Simulation summary

PBE+D3(BJ) run on monoclinic W2S3Se (#8), at p = 2 GPa finished: length of lattice vector a = 12.14 Å, unit-cell parameter b = 3.173 Å, cell length c = 5.490 Å, mass per unit volume = 8.624 g/cm^3, mean distance to the closest neighbouring atom = 2.421 Å, minimum first-shell distance around W = 2.398 Å
GGA-PBEsol run on trigonal TlKCl2 (#164), lattice parameters set to KTlBr2 values (remark: doubtful) finished: hole effective mass (harmonic mean over directions) = 1.598 mₑ